Within rev-vdW-DF2, COOH adsorbed on N-terminated ε-TaN(10-11) (remark: this method missed its lab check) is found to have a ΔE_form with H2O, CH4 and H2 gases as the energy reference of -0.40 eV.
CO2* → CO* + O* on Ru(10-15) with 8.9 × 10¹⁴ O atoms/cm² present beforehand (periodic surface cell of 1.35 square nanometres) was studied in RPBE//rev-vdW-DF2 (remark: the barrier may be too high, as the path starts above the reactants' lowest state; the layer rearranges into a higher form than its reference, and a lower one may exist; the search may have missed a lower arrangement of the layer; it binds differently on the clean surface), where its ΔETS relative to the clean surface (gas-phase reference for both) equals 1.17 eV.